DFT results

Q: What does rev-vdW-DF2//r²SCAN+rVV10 give for the reaction O-H* + VCl4 → O-VCl3* + HCl (first ligand exchange) on alpha-cristobalite SiO<sub>2</sub> (101) surface, single silanol coverage 4.9 /nm² (cell cross-section 1.63 nm² parallel to the surface) (remark: r2SCAN+rVV10 missed its lab check on barriers)?
A: The surface reaction barrier from the adsorbed reactant, E<sub>act</sub> is 0.60 eV, the TS energy vs. separated reactants is 0.09 eV, the ΔE‡_rev (adsorbed products) is 0.34 eV and the overall energy barrier including desorption (largest rise from any state to a later one) is 0.60 eV.

Q: What does HSE06-D3(BJ)//r²SCAN+rVV10 with a ωB97M-V cluster correction give for the reaction Si-H* + InMe2(dmp) → Si-InMe(dmp)* + CH4 (ligand exchange on a hydrogen-ended surface; dmp = 3-dimethylaminopropyl) on Si(100)-2×1 slab with the dangling bond of every dimer atom saturated by one H (calculated in a cell of 1.18 square nanometers) (remark: not checked against measurements)?
A: The E(TS) − E(adsorbed reactants) is 1.58 eV, the energy of the transition state with respect to the infinitely separated reactants is 0.95 eV and the ΔE‡_rev (adsorbed products → TS) is 2.29 eV.

Task: estimate the HSE06-D3(BJ)//r²SCAN+rVV10 with a ωB97M-V cluster correction result for the reaction N-H* + Ti(C5Me5)(OMe)3 → N-Ti(C5Me5)(OMe)2* + MeOH (first ligand exchange) on β-Si<sub>3</sub>N<sub>4</sub>(0001) surface with 6.0 NH<sub>2</sub>/nm² and 6.0 NH/nm² (calculated in a cell of 1.50 square nanometers) (remark: r2SCAN+rVV10 missed its lab check on barriers).
Answer: E(TS) − E(adsorbed reactants) 1.43 eV, energy of the transition state with respect to the infinitely separated reactants 0.45 eV, ΔE‡_rev (adsorbed products → TS) 0.95 eV and overall energy barrier including desorption (largest rise from any state to a subsequent one) 1.43 eV

Q: What does r²SCAN+rVV10 give for the etch step (*Ge)2(*GeH)GeF + HCl(g) → (*Ge)2GeClF + *GeH2 (HCl breaking the Ge-Ge dimer bond) on H-Ge(100) surface (2×1, 1 H on each dimer atom) (computational cell spanning 1.28 nm² in the surface plane) (remark: this method missed its lab check on barriers)?
A: The E(TS) − E(adsorbed reactants) is 1.47 eV.